First-principles data

crystal & space group & system & theory & remark & lowest principal value of the elastic dipole (positive if it expands the crystal) (charge +1, Fermi level at the valence band top) [eV] & middle principal value of the elastic dipole (positive if it expands the crystal) (charge +1, Fermi level at the valence band top) [eV] & highest principal value of the elastic dipole (positive if it expands the crystal) (charge +1, Fermi level at the valence band top) [eV] \\
\hline
monoclinic HfO2 & P21/c & Nb on Hf's site next to Sn on Hf's site, in its lowest form at each charge & DD-r²SCAN & not checked against measurements & -9.5 & -5.9 & 0.3 \\